Computed values

compound	symmetry	system	functional	remark	result
monoclinic MgZnBiSbN₄	#7	(001) biaxial strain, ε = +1%	DFT (r2SCAN)	-	distance from antimony to the furthest atom in its first coordination sphere 2.024 angstrom; out-of-plane strain normal to (001) -1.538 %
Pt2AuSn4	R-3m	+3% biaxial strain in the (0001) plane	r2SCAN-L	-	D(E) averaged from about 0.2 eV below to about 0.2 eV above EF 0.353 states/eV per atom
Ti3SbO2	P-3m1	-	RPA@r2SCAN	-	heat of formation -1.68 eV/atom
orthorhombic cadmium mercury zinc selenide (CdHgZn₃Se₅)	#44	(001) biaxial strain, ε = +3%	MACE-MPA-0+D3(BJ) (machine-learned potential)	-	average volume per atom 25.6 Å³/atom
monoclinic titanium cadmium iodide (Ti₂CdI₄)	#12	+1.6% equibiaxial strain in (001), other strain components zero	SOGGA	-	strain energy 1.772 meV atom⁻¹; mean in-plane stress (negative in compression) 0.690 GPa
monoclinic Y₂Co₂CIn₂	#12	-	PET-OMat-S (machine-learned potential)	without LO-TO splitting	highest Γ-point phonon frequency 898 1/cm
tetragonal U-Ir-Ga compound UIrGa₅	#123	[100] axis strained uniaxially by +1.5%	SevenNet-0 (machine-learned potential)	-	lowest optical phonon frequency at Γ (imaginary shown as negative) 69.57 1/cm
triclinic Al₂SSeTe	#1	P1 configuration, 62% heteroatomic pairs	MS2	-	hole eff. mass (directional harmonic avg.) 1.019 m_e
cubic magnesium aluminum niobium oxide (Mg₂AlNbO₆)	#225	-	hybrid DFT (HSE06)	-	average volume per atom 10.7 Å³/atom
Zr3Ti2Se10	C2/m	-	rev-vdW-DF2	-	heat of formation -1.27 eV/atom
La2SnBr2	R-3m	+2% biaxial strain in the (0001) plane, other dimensions held	HSE06+D3	-	calculated minimum direct energy gap 1.008 eV; strain energy 6.416 meV atom⁻¹; mean in-plane stress (negative in compression) 1.416 GPa
orthorhombic La-Ni-Sn compound La₂NiSn	#62	-	HSE12	-	average volume per atom 28.1 Å³/atom